DFT results

- Ti5Si4 (Pnma), (101) surface: r²SCAN WF 4.1 eV
- HgIn4P5 (I-4, #82): r2SCAN+rVV10 compression modulus 68 GPa